Calculated properties

compound, symmetry, method, lowest optical phonon at the zone centre (negative if imaginary) [cm⁻¹]
trigonal CdSiCS, P3m1, GGA-PBEsol, 80.08